First-principles data

Compound & Symmetry & Method & Result \\
\hline
KOsF6 & R-3 & DFT-r2SCAN & ΔE$_f$ -2.41 eV atom⁻¹ \\
La2YTl3S3TeSe2 & P1 & r2SCAN0 & volume 30.9 Å3/atom \\